Computed values

Calculations on Si-site Sb (Sb$_{\mathrm{Si}}$) in Ag$_{2}$ZnSiTe$_{4}$ (I$\bar{4}$, tetragonal) (20% Sb substitution) with PBEsol+U (remark: doubtful) yield a total spin magnetic moment of the cell of 0.241 Bohr magnetons and a largest atomic spin magnetic moment of 0.023 Bohr magnetons.
Calculations on a neutral Al vacancy defect (Vac$_{\mathrm{Al}}$) (4-fold site) in ordered MgIn$_{0.5}$Al$_{1.5}$O$_{4}$ (C2/m, monoclinic) (supercell of 28 atoms) with PBEsol yield a total spin magnetic moment of the cell of 3.001 Bohr magnetons and a largest atomic spin magnetic moment of 0.715 Bohr magnetons.
With optB88-vdW, we obtain for a neutral Sn vacancy defect (Vac$_{\mathrm{Sn}}$) in SnSi$_{6}$ (C2/m, monoclinic) (supercell of 42 atoms) (remark: doubtful: the moment doesn't fit the electron count, so bands are partly filled on this k-mesh) a total spin magnetic moment of the cell of 1.34 Bohr magnetons and a largest atomic spin magnetic moment of 0.147 Bohr magnetons.
Calculations on Hg-site Tl (Tl$_{\mathrm{Hg}}$) in Rb$_{6}$HgS$_{4}$ (P6$_{3}$mc, hexagonal) (1 out of 4) with LDA (remark: doubtful: the moment doesn't fit the electron count, so bands are partly filled on this k-mesh) yield a total spin magnetic moment of the cell of 0.755 Bohr magnetons and a largest atomic spin magnetic moment of 0.123 Bohr magnetons.